First-principles data

Compound  Case  Method  Remark  Newly formed Si-O bond length in the product [Å]
amorphous HfO$_2$ with 6.7 OH/nm²  reaction O-H* + Si(nPr)Cl3 → O-Si(nPr)Cl2* + HCl (Si(nPr)Cl3 = trichloro(propyl)silane), 1.19 nm² cell  r2SCAN+rVV10  one patch of a glass that a learned potential made; other bonds change too  1.58